{"formula": "CrRh2", "case": "(010) film, thickness ≈ 14 Å, indexed as {10-10} in the underlying hexagonal cell, Ni substituted for the outermost Rh", "xc": "BLYP", "density of states within about 0.2 eV of the Fermi level [states/eV per atom]": 1.255, "spin polarisation near the Fermi level [%]": -1.25}
{"formula": "YbNi4P2", "sg": "P42/mnm", "case": "(001) surface, 8.8 Å film", "xc": "DFT-r2SCAN", "remark": "doubtful", "density of states within about 0.2 eV of the Fermi level [states/eV per atom]": 1.124}
{"formula": "Sc4ZrRh5", "sg": "P4/mmm", "case": "(110) facet, slab thickness = 9.0 Å", "xc": "vdW-DF", "density of states within about 0.2 eV of the Fermi level [states/eV per atom]": 0.644}
{"formula": "tungsten digermanide", "sg": "I4/mmm", "case": "(101) facet, slab thickness = 9.2 Å", "xc": "r2SCAN+SOC", "density of states within about 0.2 eV of the Fermi level [states/eV per atom]": 0.382}
{"formula": "PdAu4Ag4", "sg": "I4/mmm", "case": "(100) facet, slab thickness = 8.6 Å", "xc": "r2SCAN+SOC", "remark": "doubtful", "density of states within about 0.2 eV of the Fermi level [states/eV per atom]": 0.352}
{"formula": "TiTaNbRh", "sg": "P4mm", "case": "(110) facet, slab thickness = 6.7 Å", "xc": "mBEEF", "density of states within about 0.2 eV of the Fermi level [states/eV per atom]": 1.298}
{"formula": "TaRh6Pt5", "sg": "Cmmm", "case": "(010) facet, slab thickness = 11.6 Å", "xc": "DFT-PBEsol", "density of states within about 0.2 eV of the Fermi level [states/eV per atom]": 1.265}
{"formula": "YSc2Sb3", "sg": "I4/mmm", "case": "(100) facet, slab thickness = 8.4 Å", "xc": "DFT-r2SCAN", "density of states within about 0.2 eV of the Fermi level [states/eV per atom]": 0.159}
{"formula": "VPd2NiGe2", "sg": "P21/m", "case": "(001) surface, 7.2 Å film", "xc": "PBEsol+SOC", "density of states within about 0.2 eV of the Fermi level [states/eV per atom]": 0.712, "largest spin moment on one atom [μB]": 1.564, "largest orbital moment on one atom, in size [μB]": 0.025}
{"formula": "Ta2MoN3", "sg": "P-62m", "case": "(10-11) surface, 9.7 Å film", "xc": "DFT-HSE06", "density of states within about 0.2 eV of the Fermi level [states/eV per atom]": 0.236}
{"formula": "CoCuAl", "sg": "P2_1/m", "case": "(100) facet, slab thickness = 7.7 Å", "xc": "HSE03", "density of states within about 0.2 eV of the Fermi level [states/eV per atom]": 0.336, "spin polarisation near the Fermi level [%]": -12.99, "largest spin moment on one atom [μB]": 1.939}
{"formula": "WReTe4", "sg": "P-1", "case": "sheet, number of layers: 1", "xc": "r2SCAN+D3(BJ)", "density of states within about 0.2 eV of the Fermi level [states/eV per atom]": 0.315}